With BEEF-vdW, we obtain for In4BiS3 (#139) (at 6 gigapascals) a density of states within about 0.2 eV of the Fermi level of 0.348 states/eV per atom.
Calculations on orthorhombic Sr2Ge (Pnma) (on the lattice of Sr2Si) with DFT-PBEsol (remark: doubtful: the gap is so narrow that the bands may be inverted) yield a hole mass (harmonic mean over directions) of 0.187 m_e.
Calculations on PtRu (#166) with DFT-PBEsol yield a density of states within about 0.2 eV of the Fermi level of 1.386 states/eV per atom, a mean Fermi velocity of 4.415 10⁵ m/s, a shear modulus (Hill average) of 161.6 GPa, a Young's modulus (Hill average) of 414.8 GPa, an elastic constant C11 of 532.1 GPa and an elastic constant C12 of 236.8 GPa.
Calculations on LaKSeTe (#160) (cell parameters taken from LaTlSeTe) with BLYP yield a theoretical band gap of 1.96 eV.
With B1WC, we obtain for MgAgAlSe3 (Cm) (Cm order with 71% unlike pairs) a theoretical band gap of 1.78 eV.
With r2SCAN+rVV10, we obtain for InCuO (#67) (remark: doubtful: it includes the strain energy of another functional's geometry) a formation energy of -0.56 eV per atom.
Calculations on HfZrAg8 (#12) (+2.4% strain applied along the [100] axis) with EV93 yield a density of states within about 0.2 eV of the Fermi level of 0.441 states/eV per atom.
Calculations on stannite-type Cu2HgGeS4 ((110)-plane biaxial strain: -3%, cell clamped out of plane) with MACE-MPA-0+D3(BJ) (machine-learned potential) yield an energy relative to the unstrained cell of 19.47 meV/atom and a mean in-plane stress, positive in tension of -5.684 GPa.